Calculated properties

| Compound | System | Functional | Remark | XPS chemical shift of Hf 4f7/2 from the substrate component [eV] |
|---|---|---|---|---|
| fluorinated monoclinic HfO2(001), with 7.6 bridging F per nm² | surface Hf atom (bonded to 4 O and 2 F, and to F of the adsorbate; 1.0 Å below the adsorbate-free surface's top heavy atom) beside intact adsorbed ClF3, coverage 0.95 per nm² | HSE06 ΔSCF on r2SCAN+rVV10 geometries | its lab check passed, but had no case like this; one of several forms of this termination; the surface is metastable, as it has a lower form; at best metastable, as a reacted form is lower; less sure for a transition metal in a compound | 0.22 |